| crystal | symmetry | method | remark | heat of formation [eV per atom] | measured |
|---|---|---|---|---|---|
| orthorhombic AgTaO3 | Cmcm | PBEsol | - | -1.90 | - |
| monoclinic SnGeO3 | C2/c | MACE-MPA-0 (machine-learned potential) | - | -1.62 | - |
| trigonal MgCdZnS3 | P3m1 | PBEsol | - | -0.93 | - |
| orthorhombic AuGaAsCl | I212121 | PBE+D3(BJ) | - | -0.24 | - |
| hexagonal ScN | P-6m2 | PET-OMat-S+D3(BJ) (machine-learned potential) | - | -1.60 | ScN (Fm-3m): formation enthalpy = -285 kJ/mol (298 K) |
| Sn2Mo2Se7Te | Pm | PET-OMAD-S (machine-learned potential) | doubtful: it includes the strain energy of another functional's geometry | -0.37 | - |
| trigonal ScInGeS | P3m1 | LDA | - | -0.75 | - |
| CuNbO3 | R3c | MACE-MPA-0+D3(BJ) (machine-learned potential) | - | -1.94 | - |
| tetragonal CsSn2PCl6 | P4/mmm | PET-OMAD-S (machine-learned potential) | - | -0.62 | - |
| hexagonal BiSe | P63mc | r2SCAN+D4 | doubtful: it includes the strain energy of another functional's geometry | 0.00 | BiSe (P-3m1): formation enthalpy = -44 kJ/mol (298.15 K, solution calorimetry) |
| trigonal CuBiPCl | P3m1 | MACE-MPA-0+D3(BJ) (machine-learned potential) | doubtful: it relaxed to a cell whose proportions differ from the given one's by over 8% | -0.28 | - |
| hexagonal Na3Er3NiAs4 | P63mc | PBE | - | -0.82 | - |
| InAgCu2 | P-3m1 | PET-OMat-S (machine-learned potential) | - | 0.20 | - |
| tetragonal SnSiGe2 | P-4m2 | PET-OMAD-S (machine-learned potential) | - | 0.06 | - |
| cubic Ni2PdSn | F-43m | PBE | - | -0.19 | - |
| monoclinic Pd4GeSi3 | Pm | PBEsol | - | -0.59 | - |